DFT results

Cl at the coincidence interface of Ru(0001) with Ti(0001), one solute atom per 1.01 nm², matched at 16:13 surface cells, rotated by 13.9°, Ti strained by 2.2% and 2.2% | r2SCAN (remark: not checked against measurements; an idealized interface, with no sites tried inside the Ti; a lower structure may exist; a lower, rearranged form isn't counted) | segregation energy at the most stable site, relative to a substitutional site in bulk Ru (negative = favorable segregation): -1.86 eV
hcp Ru (11-22)[1-100] symmetric tilt grain boundary containing V, 0.95 nm² per solute atom | RPBE (remark: the same calculation in r2SCAN missed its lab check) | segregation energy at the most stable site, relative to a substitutional site in bulk Ru (negative = favorable segregation): -0.09 eV
Ag at the coincidence boundary between Ru (0001) and trigonal α-quartz SiO2 (0001) terminated by O, lowest-energy interstitial site, 1 solute per 0.82 nm², 13:4 surface-cell coincidence, twist 13.9°, SiO2 strain -0.9% and -0.9% | r2SCAN (remark: not checked against measurements; an idealized interface, with no sites tried inside the SiO2) | energy of the segregated solute minus that of the solute on a substitutional site in bulk Ru: -1.29 eV